First-principles data

LaSiP₂F(210) surface (Pca2₁, No. 29) by r²SCAN → surface energy 0.71 J/m2
Ag₃NaSi₂O₆ (Pca2₁, No. 29) by r2SCAN+rVV10 → volume 13.1 Å³/atom
ZnGe₄P₂ (I4₁/amd, No. 141) by HSE → calculated band gap 0.12 eV
Pd₂Ba₃S (Cmmm, No. 65), temperature: 300 by r²SCAN (remark: without scattering by electrons; metallic, and in good metals electrons carry most of the heat; the lattice part leaves out scattering by electrons, so may be too high) → lattice thermal conductivity in its best direction at 300 K by the Boltzmann equation in r2SCAN 1.13 W/(m K), mean lattice thermal conductivity with one isotope of each element at 300 K by the Boltzmann equation in r2SCAN 0.94 W/(m K), lattice thermal conductivity along a at 300 K by the Boltzmann equation in r2SCAN 1.09 W/(m K), lattice thermal conductivity along b at 300 K by the Boltzmann equation in r2SCAN 0.56 W/(m K), lattice thermal conductivity along c at 300 K by the Boltzmann equation in r2SCAN 1.13 W/(m K)
SiC(100) surface (Pbca, No. 61) by r²SCAN → surface energy 2.55 J/m2 [experiment: SiC (hexagonal, P63mc): mean surface energy = 3 J/m²]
NiO(OH) (Pnma), temperature: 300 by HSE (remark: without scattering by spins; metallic, and in good metals electrons carry most of the heat; the lattice part leaves out scattering by electrons, so may be too high) → lattice thermal conductivity in its best direction at 300 K by the Boltzmann equation in HSE06 76.61 W/(m K), mean lattice thermal conductivity with one isotope of each element at 300 K by the Boltzmann equation in HSE06 36.34 W/(m K), lattice thermal conductivity along a at 300 K by the Boltzmann equation in HSE06 10.38 W/(m K), lattice thermal conductivity along b at 300 K by the Boltzmann equation in HSE06 76.61 W/(m K), lattice thermal conductivity along c at 300 K by the Boltzmann equation in HSE06 17.51 W/(m K)
AgCa₂O₃ (C2/c, No. 15) by r2SCAN with independent particles and HSE06's gap → spread of the onset of absorption between polarisations 0.29 eV, electronic permittivity by independent particles 6.21, limiting solar efficiency of a film 30 nm thick 13.6 %, absorption coefficient at 589 nm 16.26 per μm
Hf₅Mg₃N₈ (R-3m, No. 166) by r²SCAN → width of the clear window above the lowest plasmon 1.27 eV, width of the hyperbolic range of photon energy 0.00 eV, chroma C* 32, lightness L* 30, redness a* 20, yellowness b* -25
HgGeF₆ (R-3, No. 148) by r²SCAN → magnetic moment 0.00 μB/atom
NbRhGe (F-43m) by HSE → least vertical distance from the electrons' band to the next, near its edge, in HSE06, up to 5 eV 0.51 eV
Al₆Ca₃N₈ (Pbam, No. 55) by r²SCAN → formation energy -1.36 eV/atom
Cr₂CuTe₄(111) surface (Fd-3m, No. 227) by r²SCAN → surface energy 0.63 J/m2